{"formula": "a-InGaZnO4 with OH coverage of 6.9 nm⁻²", "case": "O atom (in C5H8InO3; bonded to H and In; accepting an H bond from O) of the adsorbed product of the step O-In(acac)2* + H2O → O-In(OH)(acac)* + Hacac (earlier: In(acac)3 binds at O-H and loses acac as Hacac), surface concentration Γ = 0.86 nm⁻²", "xc": "r²SCAN+rVV10", "remark": "one small patch, and a learned potential made the glass; the surface is metastable, as it has a lower form; the product may have lower forms", "bond length O-H [Å]": 0.96, "bond length O-In [Å]": 2.02, "hydrogen-bond length from H to its acceptor (accepted from O) [Å]": 2.02, "height above the adsorbate-free surface's top heavy atom [Å]": 2.3}
{"formula": "hydroxyl-covered monoclinic HfO2(-111) with OH densities of 2.3 nm⁻² (terminal) and 2.3 nm⁻² (bridging)", "case": "surface O atom (bonded to 2 H and Hf; donating an H bond to O; 0.2 Å above the adsorbate-free surface's top heavy atom) beside intact adsorbed Mo(CO)6, surface concentration Γ = 0.76 nm⁻²", "xc": "r²SCAN+rVV10", "remark": "a bond of the surface opens", "bond length O-H [Å]": 0.97, "bond length O-Hf [Å]": 2.26, "hydrogen-bond length from H to its acceptor (donated to O) [Å]": 2.09}
{"formula": "α-cristobalite SiO2(101) with 4.9 Q³ silanols/nm²", "case": "surface O atom (bonded to H and Si, and to Zr of the adsorbate; level with the adsorbate-free surface's top heavy atom) beside the adsorbed product of the step O-ZrCl3* + H2O → O-ZrCl2(OH)* + HCl (earlier: ZrCl4 binds at O-H and loses Cl as HCl), surface concentration Γ = 0.61 nm⁻²", "xc": "r²SCAN+rVV10", "remark": "the product may have lower forms", "bond length O-H [Å]": 0.96, "bond length O-Si [Å]": 1.65, "bond length O-Zr (to the adsorbate) [Å]": 2.47}
{"formula": "hydroxylated α-Al2O3(0001), with 15.3 bridging OH per nm²", "case": "surface O atom (bonded to H and 2 Al, and to Zr of the adsorbate; donating an H bond to O; 0.1 Å above the adsorbate-free surface's top heavy atom) beside intact adsorbed Zr(NMe2)4, coverage 0.73 per nm²", "xc": "r²SCAN+rVV10", "bond length O-H [Å]": 0.98, "shortest bond length O-Al [Å]": 1.87, "longest bond length O-Al [Å]": 2.08, "bond length O-Zr (to the adsorbate) [Å]": 2.49, "hydrogen-bond length from H to its acceptor (donated to O) [Å]": 1.82}
{"formula": "clean anatase TiO2(101) surface", "case": "O atom (bonded to H and C; donating an H bond to O) of intact adsorbed HCOOH, surface concentration Γ = 0.86 nm⁻²", "xc": "r²SCAN+rVV10", "bond length O-H [Å]": 1.03, "bond length O-C [Å]": 1.29, "hydrogen-bond length from H to its acceptor (donated to O) [Å]": 1.51, "height above the adsorbate-free surface's top heavy atom [Å]": 2.1}